{"formula": "clean (-111)-oriented monoclinic HfO2 surface", "case": "surface Hf atom (bonded to 6 O, and to C of the adsorbate; 0.8 Å below the adsorbate-free surface's top heavy atom) beside intact adsorbed GaMe3, coverage 0.76 per nm²", "xc": "r²SCAN+rVV10", "minimum Hf–O bond length [Å]": 2.05, "Hf-O bond length (max) [Å]": 2.25, "Hf–C bond length to the adsorbate [Å]": 2.63}